Calculated properties

amorphous In-Ga mixed oxide with a molar In-to-Ga ratio of 3:1, O atom (bonded to 4 In; 3.13 Å from the defect) at an O vacancy holding one H (charge +1; as H on metal; the missing O was bonded to 3 In and 1 Ga; nearest metals In at 2.0 Å, In at 2.4 Å, Ga at 2.5 Å, In at 2.6 Å and In at 2.8 Å) by HSE06 on r²SCAN geometries (remark: such values missed their lab check; a learned potential made the glass; includes a lasting rearrangement of the glass; the sign means little, as η is near 1) → quadrupole coupling C_Q of ¹⁷O -2.11 MHz
amorphous Ga-Zn mixed oxide with a molar Ga-to-Zn ratio of 2:1, O atom (bonded to 2 Ga and 2 Zn; 3.70 Å from the defect) at interstitial H (charge +1; as a hydroxyl; nearest metals Ga at 2.3 Å, Zn at 2.4 Å, Ga at 2.5 Å, Ga at 2.5 Å and Zn at 2.6 Å) by r²SCAN (remark: such values missed their lab check; a learned potential made the glass) → quadrupole coupling C_Q of ¹⁷O 3.58 MHz, field-gradient asymmetry η 0.15
amorphous InGaZnO_x (In/Ga/Zn molar ratio 2/3/1), O atom (bonded to 3 Ga; to 1 In and 3 Ga without the defect; 2.92 Å from the defect) at an O vacancy (charge +2; the missing O was bonded to 2 In and 1 Ga; nearest metals In at 2.1 Å, In at 2.4 Å, Ga at 2.8 Å, Ga at 3.1 Å and Zn at 3.3 Å) by HSE06 on r²SCAN geometries (remark: such values missed their lab check; a learned potential made the glass; includes a lasting rearrangement of the glass) → quadrupole coupling C_Q of ¹⁷O 4.61 MHz
amorphous In-Ga-Zn oxide (In:Ga:Zn = 1:2:1), O atom (bonded to 2 In, 1 Ga and 1 Zn; 3.12 Å from the defect) at an O vacancy (charge 0; the missing O was bonded to 2 Ga and 1 Zn; nearest metals Zn at 1.6 Å, Ga at 1.7 Å, Ga at 2.3 Å, Ga at 2.8 Å and Zn at 3.7 Å) by HSE06 on r²SCAN geometries (remark: such values missed their lab check; a learned potential made the glass) → quadrupole coupling C_Q of ¹⁷O 1.96 MHz
amorphous InGaZnO_x (In/Ga/Zn molar ratio 1/1/2), O atom (bonded to 1 Ga and 2 Zn at 1.82 to 1.89 Å) (the lower in coupling of 2 such), sample 7, generated by quenching, no defect introduced by LAK on r²SCAN geometries (remark: such values missed their lab check; a learned potential made the glass) → quadrupole coupling C_Q of ¹⁷O 3.52 MHz
amorphous In-Zn mixed oxide with a molar In-to-Zn ratio of 5:1, O atom (of a hydroxyl; neighbours Zn at 1.98 Å (which has 4 O), Zn at 2.12 Å (5 O), In at 2.21 Å (6 O); H at 1.026 Å; 1.03 Å from the defect) at interstitial H (charge +1; as a hydroxyl; nearest metals Zn at 2.5 Å, Zn at 2.5 Å, In at 2.7 Å, In at 2.7 Å and In at 2.8 Å) by r²SCAN (remark: such values missed their lab check; a learned potential made the glass; the sign means little, as η is near 1) → quadrupole coupling C_Q of ¹⁷O 3.47 MHz, field-gradient asymmetry η 0.80
amorphous In-Ga mixed oxide with a molar In-to-Ga ratio of 2:1, O atom (bonded to 4 In; 2.73 Å from the defect) at an O vacancy holding one H (charge +1; as H on metal; the missing O was bonded to 4 In; nearest metals In at 2.1 Å, In at 2.1 Å, In at 2.4 Å, In at 2.5 Å and Ga at 3.4 Å) by r²SCAN (remark: such values missed their lab check; a learned potential made the glass) → quadrupole coupling C_Q of ¹⁷O 3.66 MHz, field-gradient asymmetry η 0.66
amorphous InGaZnO_x (In/Ga/Zn molar ratio 3/2/1), O atom (bonded to 2 In and 2 Ga at 1.90 to 2.43 Å), sample 4, generated by quenching, no defect introduced by r²SCAN with semicore states (remark: such values missed their lab check; a learned potential made the glass) → quadrupole coupling C_Q of ¹⁷O 3.69 MHz
amorphous Ga-Zn oxide (Ga:Zn = 1:1), O atom (bonded to 2 Ga and 2 Zn; 3.20 Å from the defect) at an O vacancy holding two H (charge +2; as one H on metal and a hydroxyl; the missing O was bonded to 2 Ga and 1 Zn; nearest metals Ga at 1.7 Å, Ga at 1.9 Å, Zn at 2.3 Å, Zn at 2.7 Å and Ga at 3.4 Å) by LAK on r²SCAN geometries (remark: such values missed their lab check; a learned potential made the glass) → quadrupole coupling C_Q of ¹⁷O -2.37 MHz
amorphous In-Zn mixed oxide with a molar In-to-Zn ratio of 1:3, O atom (bonded to 1 In and 3 Zn; 2.09 Å from the defect) at interstitial H (charge -1; as a hydroxyl; nearest metals In at 2.5 Å, Zn at 2.5 Å, Zn at 2.6 Å, Zn at 2.6 Å and Zn at 2.7 Å) by r²SCAN (remark: such values missed their lab check; a learned potential made the glass; it may ionize in a larger cell; metals trap two of the electrons, and in HSE06 such forms are almost never as stable as charge +1; includes a lasting rearrangement of the glass) → quadrupole coupling C_Q of ¹⁷O 2.44 MHz, field-gradient asymmetry η 0.36
amorphous In-Ga mixed oxide with a molar In-to-Ga ratio of 1:1, O atom (bonded to 2 In and 1 Ga; 1.26 Å from the defect) at interstitial H (charge +1; as a hydroxyl; nearest metals Ga at 2.4 Å, Ga at 2.5 Å, In at 2.6 Å, In at 2.6 Å and In at 2.7 Å) by LAK on r²SCAN geometries (remark: such values missed their lab check; a learned potential made the glass) → quadrupole coupling C_Q of ¹⁷O 1.65 MHz
amorphous In-Zn mixed oxide with a molar In-to-Zn ratio of 1:1, O atom (bonded to 2 In and 1 Zn; 3.12 Å from the defect) at an O vacancy with one H 3.4 Å away (charge -1; as H on metal; the missing O was bonded to 3 In and 1 Zn; the metals nearest to the vacant site are Zn at 1.6 Å, In at 1.9 Å, In at 1.9 Å, In at 2.8 Å and In at 3.4 Å) by HSE06 on r²SCAN geometries (remark: such values missed their lab check; a learned potential made the glass; it may ionize in a larger cell; metals trap two of the electrons, and in HSE06 such forms are almost never as stable as charge +1) → quadrupole coupling C_Q of ¹⁷O -6.46 MHz
amorphous form of InGaZnO4, O atom (bonded to 3 In and 1 Ga; 3.38 Å from the defect) at an O vacancy with one H 4.1 Å away (charge -1; as H on metal; the missing O was bonded to 2 Ga and 1 Zn; the metals nearest to the vacant site are In at 2.0 Å, In at 2.1 Å, In at 2.4 Å, Ga at 2.8 Å and Ga at 3.5 Å) by r²SCAN (remark: such values missed their lab check; a learned potential made the glass; it may ionize in a larger cell; metals trap two of the electrons, and in HSE06 such forms are almost never as stable as charge +1) → quadrupole coupling C_Q of ¹⁷O -2.39 MHz, field-gradient asymmetry η 0.83
amorphous Ga-Zn mixed oxide with a molar Ga-to-Zn ratio of 1:5, O atom (bonded to 4 Zn; 3.34 Å from the defect) at an O vacancy holding two H (charge 0; as two H on metals; the missing O was bonded to 1 Ga and 3 Zn; nearest metals Zn at 1.6 Å, Ga at 2.0 Å, Zn at 2.2 Å, Zn at 2.3 Å and Ga at 3.3 Å) by LAK on r²SCAN geometries (remark: such values missed their lab check; a learned potential made the glass) → quadrupole coupling C_Q of ¹⁷O 1.95 MHz
amorphous Ga2O3, O atom (bonded to 3 Ga; 2.48 Å from the defect) at interstitial H (charge -1; as H on metal; nearest metals Ga at 1.5 Å, Ga at 2.5 Å, Ga at 2.8 Å, Ga at 3.0 Å and Ga at 3.2 Å) by HSE06 on r²SCAN geometries (remark: such values missed their lab check; a learned potential made the glass; usually not the lowest form at this charge; includes a lasting rearrangement of the glass) → quadrupole coupling C_Q of ¹⁷O 6.11 MHz
amorphous InGaZnO_x (In/Ga/Zn molar ratio 3/1/2), O atom (bonded to 2 In and 2 Zn; to 1 In and 3 Zn without the defect; 2.92 Å from the defect) at interstitial H (charge -1; as a hydroxyl; nearest metals In at 2.5 Å, In at 2.6 Å, Zn at 2.6 Å, Zn at 2.7 Å and Zn at 2.7 Å) by LAK on r²SCAN geometries (remark: such values missed their lab check; a learned potential made the glass; metals trap two of the electrons, and in HSE06 such forms are almost never as stable as charge +1; includes a lasting rearrangement of the glass) → quadrupole coupling C_Q of ¹⁷O -3.72 MHz